Computed values

| crystal | space group | case | method | remark | result |
|---|---|---|---|---|---|
| TiSi | Pnma, #62 | freestanding [010]-oriented nanowire, 0.85 nm in diameter,, 14 atoms per repeat, as Ti7Si7 | r2SCAN | magnetic here, unlike the bulk, perhaps spuriously | largest local magnetic moment on any atom 1.51 μB; minimum local magnetic moment (negative if antiparallel to the largest) -0.04 μB; net total of the atom-resolved magnetic moments (14-atom cell) 3.99 μB |
| amorphous mixed oxide of indium, gallium and zinc in the atomic proportions 5:1:6 | - | In atom (neighbours O at 2.07, 2.07, 2.13, 2.20 and 2.31 Å; nearest metal Ga at 3.21 Å; 3.05 Å from the defect) at interstitial H (charge 0; as H on metal; nearest metals Zn at 1.7 Å, Zn at 1.8 Å, Ga at 2.9 Å, In at 3.0 Å and Zn at 3.1 Å) | HSE06 on r2SCAN geometries | a learned potential made the glass; the structure isn't a minimum in HSE06; this form is never the stable one in HSE06 | s-like net spin within the atom's PAW radius -0.002 electrons; p-projected spin density integrated over the atomic PAW sphere -0.003 electrons; d-projected spin population within the atomic PAW sphere 0.000 electrons |
| the intrinsic stacking fault on (111) in a random fcc Cu0.75Zn0.25 alloy | - | without segregation | RPBE on r2SCAN geometries | the same calculation in r2SCAN missed its lab check | fault energy γ -1.5 mJ/m² |
| interstitial Ru in amorphous Nb2O5 | - | charge +2, Fermi level at mid-gap, mean over cells' lowest sites | r2SCAN | not checked against measurements; a learned potential made the glass; an electronic state is unsure; the glass settled further in some cells | solution energy relative to bulk Ru -0.11 eV; solution energy referenced to the isolated Ru atom -6.38 eV |
| the gas-phase reaction Zn(iBu)Cl → ZnCl + iBu | - | - | CCSD(T)//PBE0-D3(BJ) | the same calculation in ωB97M-V missed its lab check | bond dissociation enthalpy at 298 K 320.3 kJ/mol |
| β-phase Si3N4(0001) covered by 6.0 OH and 6.0 NH per nm² | - | MoO2Cl2 adsorbed on a full inhibitor layer of bis(dimethylamino)dimethylsilane (bound by SiMe2(NMe2)2 + H* → SiC4H12N* + C2H7N; 2.0 per nm²), less one molecule per cell,, 1.50 nm² cell | transition-state theory on HSE06-D3(BJ)//r2SCAN+rVV10 | not checked against measurements; the slab has a lower form; with estimated vibrations | k_B T² d ln k_des/dT for molecular desorption at 400 °C 1.03 eV; decadic logarithm of the molecular desorption rate constant in s⁻¹ at 250 °C 7.1; decadic logarithm of the molecular desorption rate constant in s⁻¹ at 400 °C 9.4; decadic logarithm of the molecular desorption rate constant in s⁻¹ at 550 °C 10.8 |
| amorphous InGaZnO4 (cooled at 3 K/ps) | - | O atom (neighbours Ga at 1.86 Å (which has 3 O), Zn at 1.93 Å (4 O), In at 2.15 Å (5 O); 2.1 Å from the defect) at an O vacancy (charge 0; the missing O was bonded to 3 Ga; nearest metals Ga at 1.7 Å, Ga at 1.9 Å, Ga at 2.4 Å, Ga at 2.8 Å and Zn at 3.3 Å), 1 eV broadening, energy scale calibrated to ZnO's measured peak | r2SCAN with a full core hole | not checked against measurements; a learned potential made the glass | maximum cross-section σ_max of the 1st of 3 O K-edge absorption peaks 0.72 Mb; O K-edge XAS peak cross-section (peak 2 of 3) 0.83 Mb; oxygen K-edge X-ray absorption cross section at peak 3 of 3 0.37 Mb |
| fluorosilicate glass (SiOF) with 7% F (modelled as Si36F8O68) | - | one N2 molecule, at one cell's lowest site, centred 2.98 Å from the nearest atom of the undisturbed glass, closest contact N to F 3.07 Å | r2SCAN on r2SCAN+rVV10 geometries | not checked against measurements; the glass is a bond-switching model | ΔE_sol (free gas → dissolved state, negative if exothermic) -0.06 eV |
| adsorbed O3 on bare Pt(111) | - | coverage 0.94 per nm², intact | vdW-DF2 | the same calculation in r2SCAN+rVV10 missed its lab check; at best metastable, as a reacted form is lower in r2SCAN+rVV10 | adsorption energy, defined as E(adsorbate/surface) − E(surface) − E(free adsorbate) -1.82 eV |
| hydroxylated monoclinic ZrO2 (-111) surface with a bridging OH density of 4.5 nm⁻² | - | reaction O-H* + MoCl5 → O-MoCl4* + HCl at a full inhibitor layer of aniline (bound by aniline + OH* → C6H6N* + H2O; 2.3 per nm²), 1.33 nm² cell, gas at 10 Pa | transition-state theory on rev-vdW-DF2//r2SCAN+rVV10 | not checked against measurements; from a constrained structure, not a true saddle; the separated products may be too high; with estimated vibrations | lg(r_net / s⁻¹) per site, competing pathways excluded, T = 250 °C 0.4; lg(r_net / s⁻¹) per site, competing pathways excluded, T = 400 °C 0.8; lg(r_net / s⁻¹) per site, competing pathways excluded, T = 550 °C 0.6 |
| cyclic CH(SiI)CHCHCHCH adsorbed on Si-terminated TaSi2(10-12) | - | - | rev-vdW-DF2 | - | q_Bader(ads) -1.58 e; change in work function due to adsorption of one adsorbate per 1.53 nm² -0.26 eV; largest harmonic frequency of the adsorbed species 3120 cm^-1 |
| amorphous Al2O3 with 7.2 OH per nm² | - | H2 adsorbed on a full inhibitor layer of pivalic acid (bound by tBuCOOH + OH* → C5H9O2* + H2O; 3.6 per nm²), 1.11 nm² cell, gas at 10 Pa | transition-state theory on optB88-vdW//r2SCAN+rVV10 | r2SCAN+rVV10 missed its lab check on layers' densities and losses; one patch of a glass that a learned potential made; the slab has a lower form | common logarithm of the fraction of sites occupied by the intact molecule at equilibrium at 250 °C, disregarding reactions -6.9 |